Formula	Symmetry	System	Functional	Remark	γ_surf [J/m^2]
orthorhombic PtPdSi2	Pmc21	(1 1 0) face, t_film = 9.2 Å	PBEsol	doubtful: it includes the strain energy of another functional's geometry	1.31